Relaxed structures from a DFT study of Co on C's site at the 90° Shockley partial in C (Fd-3m)

They can include metastable forms and reference structures, such as a clean host or a free molecule. Learned potentials proposed many of the starting structures, and made any amorphous part.

The defect in the dipole's cell (C575Co, charge +1), relaxed in r2SCAN:
576
Lattice="12.3639 -12.4029 0.0097 13.8274 12.4029 -0.0127 0 0 10.0687" pbc="T T T"
C 12.932 -10.571 0.014
C 14.341 -10.037 0.016
C 9.916 -8.52 0.007
C 14.28 -8.493 0.012
C 11.367 -7.99 0.011
C 15.703 -7.961 0.009
C 11.342 -6.437 0.009
C 15.689 -6.435 0.007
C 12.8 -5.924 0.009
C 12.819 -4.379 0.008
C 17.145 -4.411 0.006
C 14.284 -3.874 0.006
C 18.592 -3.927 0.017
C 5.4 -3.844 0.003
C 9.898 -3.839 0.005
C 18.626 -2.399 0.025
C 9.96 -2.285 0.007
C 14.351 -2.331 0.004
C 2.361 -1.815 0.015
C 11.477 -1.789 0.006
C 2.199 -0.248 0.032
C 11.628 -0.244 0.016
C 0.712 0.262 0.014
C 4.982 0.318 0.046
C 13.113 0.26 0.002
C 13.25 1.805 0.004
C 4.836 1.893 0.006
C 8.998 1.93 0.017
C 19.224 2.224 0.027
C 14.737 2.312 0
C 10.431 2.378 0.006
C 19.256 3.819 0.019
C 10.486 3.902 0.005
C 14.813 3.858 0.002
C 11.932 4.395 0.003
C 16.297 4.364 0.002
C 20.751 4.381 -0.003
C 7.638 5.948 -0.002
C 11.955 5.927 0.002
C 16.316 5.922 0.001
C 9.079 6.437 0.011
C 13.4 6.44 0
C 17.786 6.445 0.003
C 9.075 7.947 0.024
C 13.383 7.981 -0.002
C 17.767 8.011 -0.002
C 10.501 8.463 -0.002
C 14.821 8.504 -0.002
C 14.758 10.051 -0.003
C 20.071 -1.935 0.114
C 8.776 0.448 0.173
C 20.386 -0.45 0.401
C 7.274 0.459 0.842
C 21.898 -0.432 1.081
C 6.947 1.945 1.139
C 7.662 -3.81 1.234
C 7.674 -2.23 1.203
C 9.264 -1.738 1.249
C 18.057 -0.353 1.232
C 15.287 0.238 1.24
C 24.747 0.239 1.245
C 8.328 2.476 1.248
C 5.483 4.459 1.23
C 10.766 -10.596 1.269
C 12.185 -10.053 1.272
C 12.11 -8.505 1.27
C 16.427 -8.469 1.261
C 9.16 -8.009 1.27
C 13.547 -7.982 1.269
C 9.137 -6.429 1.265
C 13.526 -6.44 1.267
C 17.842 -6.439 1.254
C 19.285 -5.955 1.265
C 6.175 -5.928 1.27
C 10.609 -5.918 1.268
C 14.971 -5.926 1.266
C 19.29 -4.456 1.276
C 10.621 -4.36 1.267
C 14.989 -4.394 1.265
C 6.168 -4.34 1.26
C 20.721 -3.966 1.313
C 12.104 -3.858 1.267
C 16.439 -3.898 1.264
C 16.494 -2.366 1.261
C 3.13 -2.321 1.274
C 12.17 -2.313 1.268
C 17.939 -1.895 1.268
C 22.114 -1.937 1.26
C 4.59 -1.76 1.283
C 13.659 -1.809 1.262
C 13.793 -0.265 1.255
C 4.438 -0.198 1.343
C 9.516 -0.189 1.312
C 2.894 0.292 1.304
C 10.973 0.283 1.283
C 19.671 1.612 1.343
C 11.101 1.832 1.269
C 15.434 1.781 1.254
C 2.717 1.855 1.268
Co 21.439 2.145 1.258
C 12.564 2.329 1.265
C 16.959 2.275 1.255
C 4.104 2.404 1.259
C 17.023 3.835 1.26
C 12.635 3.872 1.262
C 8.347 3.961 1.258
C 21.489 3.966 1.26
C 18.521 4.341 1.274
C 9.785 4.426 1.262
C 14.1 4.379 1.26
C 9.8 5.937 1.267
C 14.124 5.924 1.259
C 18.529 5.928 1.264
C 11.236 6.44 1.261
C 15.584 6.441 1.259
C 11.224 7.966 1.26
C 15.565 7.994 1.258
C 12.649 8.49 1.256
C 17.02 8.528 1.258
C 12.593 10.029 1.251
C 14.005 10.564 1.253
C 13.86 12.134 1.253
C 20.716 -2.468 1.35
C 19.487 0.121 1.466
C 7.371 -0.157 2.316
C 6.207 2.471 2.435
C 12.934 -10.57 2.532
C 14.343 -10.035 2.534
C 9.913 -8.522 2.532
C 14.28 -8.494 2.528
C 11.366 -7.992 2.528
C 15.703 -7.968 2.524
C 6.913 -6.439 2.536
C 11.342 -6.438 2.527
C 15.687 -6.443 2.523
C 8.393 -5.915 2.523
C 12.8 -5.925 2.526
C 17.123 -5.94 2.518
C 12.819 -4.38 2.525
C 17.135 -4.43 2.523
C 8.397 -4.333 2.512
C 18.574 -3.965 2.527
C 14.283 -3.875 2.523
C 5.431 -3.814 2.524
C 9.893 -3.832 2.526
C 18.588 -2.482 2.538
C 22.825 -2.403 2.526
C 9.944 -2.275 2.53
C 14.349 -2.334 2.521
C 5.39 -2.217 2.515
C 2.353 -1.817 2.528
C 11.471 -1.785 2.532
C 15.811 -1.839 2.517
C 7.021 -1.696 2.451
C 15.93 -0.292 2.505
C 24.053 -0.302 2.486
C 2.192 -0.247 2.538
C 11.621 -0.242 2.546
C 17.384 0.176 2.478
C 22.527 0.191 2.473
C 0.716 0.262 2.522
C 13.117 0.261 2.53
C 17.608 1.728 2.543
C 13.252 1.805 2.523
C 4.811 1.942 2.525
C 8.966 1.879 2.516
C 14.741 2.311 2.519
C 23.836 2.323 2.527
C 10.416 2.355 2.524
C 19.252 3.817 2.549
C 10.477 3.892 2.521
C 14.815 3.858 2.518
C 6.203 3.967 2.472
C 11.929 4.389 2.52
C 16.3 4.364 2.519
C 20.752 4.373 2.534
C 7.633 4.455 2.509
C 11.952 5.923 2.519
C 16.319 5.925 2.517
C 7.639 5.955 2.52
C 9.082 6.438 2.53
C 13.399 6.438 2.518
C 17.793 6.451 2.52
C 9.078 7.944 2.544
C 13.382 7.979 2.515
C 17.777 8.028 2.515
C 10.499 8.469 2.523
C 14.819 8.503 2.515
C 14.755 10.049 2.512
C 11.855 10.542 2.507
C 19.97 -1.948 2.647
C 8.823 0.319 2.553
C 22.451 1.717 2.637
C 19.217 2.231 2.598
C 5.031 0.446 2.697
C 19.632 -0.466 2.945
C 6.522 0.454 3.376
C 18.134 -0.455 3.616
C 21.946 -0.33 3.747
C 6.851 1.934 3.67
C 10.772 -10.591 3.797
C 12.189 -10.052 3.793
C 12.112 -8.505 3.789
C 16.425 -8.464 3.788
C 9.163 -8.005 3.789
C 13.547 -7.982 3.787
C 9.138 -6.439 3.783
C 13.525 -6.441 3.785
C 17.844 -6.439 3.774
C 6.174 -5.93 3.791
C 10.608 -5.92 3.784
C 14.969 -5.929 3.783
C 19.285 -5.95 3.787
C 10.621 -4.363 3.783
C 14.988 -4.398 3.783
C 19.291 -4.447 3.796
C 6.168 -4.344 3.782
C 20.724 -3.959 3.818
C 12.105 -3.859 3.783
C 16.434 -3.906 3.781
C 7.658 -3.811 3.771
C 16.485 -2.382 3.78
C 3.12 -2.33 3.781
C 12.174 -2.314 3.784
C 7.666 -2.227 3.752
C 17.917 -1.937 3.769
C 22.09 -1.899 3.78
C 4.558 -1.761 3.779
C 13.662 -1.809 3.781
C 9.225 -1.739 3.809
C 13.797 -0.264 3.784
C 4.289 -0.191 3.84
C 15.281 0.239 3.771
C 24.746 0.243 3.758
C 2.844 0.286 3.806
C 10.924 0.289 3.818
C 11.092 1.832 3.788
C 15.429 1.785 3.782
C 2.712 1.859 3.786
C 12.562 2.327 3.781
C 16.945 2.286 3.785
C 21.594 2.297 3.811
C 4.103 2.419 3.786
C 8.292 2.395 3.758
C 17.019 3.841 3.781
C 8.33 3.924 3.767
C 12.634 3.871 3.779
C 21.53 3.856 3.785
C 18.519 4.349 3.793
C 9.775 4.408 3.778
C 14.101 4.378 3.777
C 5.486 4.455 3.752
C 9.794 5.928 3.783
C 14.124 5.923 3.776
C 18.528 5.93 3.782
C 11.235 6.433 3.777
C 15.584 6.439 3.776
C 11.224 7.959 3.776
C 15.564 7.991 3.773
C 12.649 8.49 3.773
C 17.016 8.523 3.773
C 12.594 10.032 3.769
C 14.007 10.565 3.77
C 13.866 12.134 3.762
C 20.714 -2.454 3.852
C 9.37 -0.193 3.858
C 20.129 1.715 3.862
C 20.493 0.173 3.983
C 6.429 -0.176 4.83
C 9.915 -8.522 5.049
C 14.281 -8.492 5.047
C 11.366 -7.991 5.047
C 15.703 -7.96 5.043
C 6.919 -6.458 5.047
C 11.341 -6.439 5.044
C 15.689 -6.435 5.042
C 8.394 -5.924 5.039
C 12.8 -5.924 5.044
C 17.13 -5.929 5.036
C 12.819 -4.379 5.043
C 17.146 -4.411 5.041
C 8.401 -4.346 5.028
C 14.285 -3.873 5.041
C 5.4 -3.845 5.039
C 9.897 -3.841 5.04
C 22.825 -2.424 5.034
C 5.342 -2.29 5.029
C 9.96 -2.287 5.042
C 14.353 -2.33 5.039
C 2.361 -1.815 5.05
C 11.477 -1.789 5.041
C 15.824 -1.836 5.033
C 6.797 -1.722 4.963
C 15.989 -0.293 5.003
C 24.09 -0.291 5.014
C 17.544 0.19 4.963
C 22.64 0.186 4.985
C 13.113 0.26 5.038
C 17.69 1.736 5.012
C 13.25 1.805 5.04
C 4.836 1.893 5.041
C 14.738 2.312 5.038
C 23.818 2.33 5.043
C 10.43 2.378 5.04
C 6.209 2.451 4.967
C 19.266 3.814 5.049
C 10.486 3.903 5.039
C 14.814 3.858 5.037
C 6.199 3.956 5
C 7.632 4.445 5.023
C 11.932 4.396 5.037
C 16.299 4.364 5.038
C 20.756 4.354 5.041
C 7.638 5.947 5.032
C 11.955 5.927 5.036
C 16.317 5.921 5.036
C 9.079 6.437 5.045
C 13.4 6.44 5.034
C 17.787 6.444 5.038
C 13.383 7.981 5.033
C 17.767 8.01 5.033
C 10.501 8.461 5.031
C 14.821 8.504 5.032
C 14.758 10.051 5.032
C 11.856 10.54 5.023
C 12.934 -10.569 5.053
C 14.343 -10.036 5.052
C 18.593 -3.927 5.052
C 18.628 -2.398 5.061
C 20.072 -1.936 5.149
C 2.199 -0.248 5.067
C 11.628 -0.244 5.051
C 0.712 0.263 5.051
C 4.982 0.318 5.08
C 22.377 1.758 5.059
C 8.998 1.93 5.052
C 19.255 2.228 5.07
C 9.075 7.946 5.058
C 8.776 0.448 5.208
C 20.401 -0.458 5.443
C 7.274 0.459 5.877
C 21.896 -0.451 6.122
C 7.674 -2.231 6.238
C 6.947 1.945 6.173
C 10.758 -10.589 6.303
C 12.183 -10.051 6.307
C 12.112 -8.504 6.304
C 16.427 -8.469 6.295
C 9.15 -8.025 6.305
C 13.548 -7.981 6.304
C 9.13 -6.448 6.3
C 13.527 -6.439 6.302
C 17.842 -6.439 6.289
C 19.285 -5.956 6.299
C 6.178 -5.936 6.304
C 10.604 -5.925 6.302
C 14.972 -5.925 6.3
C 19.29 -4.457 6.31
C 10.618 -4.364 6.301
C 14.992 -4.391 6.299
C 6.169 -4.344 6.294
C 20.72 -3.969 6.347
C 12.103 -3.86 6.302
C 16.443 -3.894 6.298
C 7.662 -3.811 6.268
C 16.502 -2.357 6.295
C 3.13 -2.321 6.309
C 12.17 -2.313 6.302
C 17.953 -1.882 6.303
C 22.116 -1.947 6.293
C 4.59 -1.759 6.317
C 13.66 -1.808 6.297
C 9.263 -1.739 6.284
C 13.796 -0.264 6.29
C 18.094 -0.322 6.266
C 9.516 -0.189 6.346
C 15.292 0.239 6.274
C 24.744 0.242 6.281
C 2.896 0.292 6.338
C 10.973 0.283 6.317
C 11.1 1.832 6.303
C 15.444 1.782 6.288
C 2.719 1.855 6.303
C 21.537 2.221 6.304
C 12.563 2.329 6.299
C 16.974 2.275 6.29
C 4.105 2.404 6.293
C 8.327 2.476 6.282
C 17.03 3.834 6.294
C 21.495 3.82 6.296
C 12.635 3.872 6.296
C 8.347 3.961 6.292
C 18.527 4.338 6.308
C 9.785 4.426 6.296
C 14.101 4.379 6.295
C 5.483 4.459 6.265
C 9.8 5.937 6.301
C 14.124 5.924 6.294
C 18.532 5.924 6.298
C 11.236 6.44 6.296
C 15.585 6.441 6.293
C 11.224 7.965 6.294
C 15.566 7.994 6.292
C 12.649 8.491 6.29
C 17.02 8.528 6.292
C 12.591 10.031 6.285
C 14.003 10.565 6.288
C 13.858 12.135 6.288
C 20.717 -2.474 6.384
C 4.438 -0.198 6.377
C 19.9 1.694 6.369
C 19.549 0.155 6.501
C 7.371 -0.157 7.351
C 8.396 -4.337 7.545
C 5.39 -2.218 7.548
C 7.021 -1.696 7.485
C 15.941 -0.287 7.536
C 24.041 -0.298 7.513
C 17.4 0.185 7.507
C 22.491 0.192 7.469
C 22.345 1.755 7.517
C 14.743 2.311 7.55
C 23.808 2.32 7.54
C 6.207 2.471 7.469
C 6.203 3.967 7.506
C 7.633 4.455 7.543
C 13.382 7.979 7.549
C 17.778 8.027 7.549
C 14.819 8.503 7.549
C 14.754 10.048 7.546
C 11.851 10.543 7.54
C 12.937 -10.569 7.562
C 14.344 -10.034 7.567
C 9.911 -8.527 7.559
C 14.281 -8.493 7.562
C 11.364 -7.994 7.561
C 15.703 -7.967 7.559
C 6.918 -6.46 7.561
C 11.341 -6.441 7.56
C 15.688 -6.442 7.557
C 8.392 -5.921 7.555
C 12.8 -5.925 7.56
C 17.124 -5.939 7.552
C 12.819 -4.38 7.559
C 17.137 -4.428 7.557
C 18.575 -3.963 7.561
C 14.285 -3.874 7.557
C 5.431 -3.815 7.556
C 9.892 -3.834 7.56
C 18.593 -2.479 7.57
C 22.825 -2.409 7.558
C 9.943 -2.276 7.564
C 14.352 -2.332 7.554
C 2.353 -1.817 7.562
C 11.47 -1.785 7.565
C 15.816 -1.835 7.55
C 2.193 -0.247 7.571
C 11.621 -0.243 7.58
C 0.718 0.263 7.553
C 8.823 0.319 7.587
C 13.117 0.261 7.563
C 17.651 1.735 7.569
C 13.253 1.806 7.556
C 4.811 1.943 7.56
C 8.966 1.879 7.551
C 19.248 2.232 7.616
C 10.415 2.355 7.558
C 19.262 3.813 7.587
C 10.477 3.892 7.555
C 14.816 3.858 7.552
C 20.756 4.35 7.56
C 11.929 4.389 7.554
C 16.302 4.364 7.552
C 11.952 5.923 7.554
C 16.32 5.925 7.551
C 7.639 5.954 7.554
C 9.081 6.437 7.565
C 13.399 6.437 7.552
C 17.794 6.45 7.553
C 9.078 7.942 7.579
C 10.5 8.466 7.557
C 19.974 -1.948 7.68
C 5.031 0.446 7.732
C 19.646 -0.462 7.974
C 6.522 0.454 8.41
C 18.138 -0.452 8.645
C 6.851 1.934 8.705
C 10.772 -10.593 8.8
C 12.189 -10.053 8.816
C 12.111 -8.506 8.819
C 16.425 -8.464 8.822
C 9.163 -8.006 8.819
C 13.547 -7.982 8.82
C 9.138 -6.439 8.815
C 13.525 -6.441 8.819
C 17.844 -6.439 8.808
C 6.174 -5.929 8.815
C 10.608 -5.92 8.817
C 14.969 -5.928 8.817
C 19.285 -5.95 8.821
C 10.622 -4.363 8.816
C 14.988 -4.398 8.816
C 19.291 -4.447 8.83
C 6.167 -4.344 8.811
C 12.105 -3.859 8.817
C 16.435 -3.905 8.814
C 7.657 -3.811 8.802
C 16.486 -2.381 8.812
C 3.12 -2.33 8.815
C 12.174 -2.314 8.818
C 7.666 -2.227 8.785
C 17.92 -1.934 8.801
C 22.089 -1.901 8.808
C 4.558 -1.761 8.812
C 13.662 -1.809 8.814
C 9.225 -1.739 8.843
C 13.798 -0.263 8.815
C 21.944 -0.335 8.762
C 15.282 0.24 8.801
C 24.747 0.241 8.78
C 2.844 0.286 8.84
C 11.092 1.832 8.822
C 15.431 1.785 8.81
C 2.712 1.859 8.82
C 12.562 2.327 8.814
C 16.946 2.285 8.805
C 21.595 2.294 8.81
C 4.103 2.419 8.82
C 8.292 2.395 8.793
C 17.02 3.841 8.813
C 8.329 3.924 8.801
C 12.634 3.871 8.813
C 21.531 3.855 8.813
C 18.519 4.349 8.826
C 9.775 4.408 8.813
C 14.101 4.378 8.811
C 5.486 4.455 8.786
C 9.794 5.927 8.818
C 14.124 5.923 8.81
C 18.528 5.93 8.815
C 11.235 6.433 8.812
C 15.584 6.439 8.809
C 11.224 7.959 8.81
C 15.564 7.991 8.807
C 12.649 8.489 8.806
C 17.016 8.523 8.806
C 12.594 10.031 8.8
C 14.008 10.564 8.802
C 13.866 12.134 8.791
C 20.724 -3.959 8.853
C 20.714 -2.455 8.885
C 4.289 -0.191 8.874
C 9.37 -0.193 8.891
C 10.924 0.289 8.851
C 20.129 1.715 8.889
C 20.493 0.173 9.019
C 6.429 -0.176 9.864
C 22.487 1.705 9.936
C 6.797 -1.722 9.996
C 15.981 -0.297 10.035
C 24.102 -0.303 10.04
C 17.53 0.182 9.994
C 22.666 0.172 9.98
C 17.654 1.729 10.037
C 6.209 2.451 10.002
C 6.199 3.956 10.035
C 6.913 -6.437 10.071
C 8.395 -5.918 10.07
C 17.13 -5.929 10.07
C 8.401 -4.342 10.061
C 22.825 -2.419 10.066
C 5.342 -2.289 10.062
C 15.82 -1.839 10.065
C 23.846 2.33 10.056
C 7.632 4.445 10.058
C 11.86 10.536 10.056
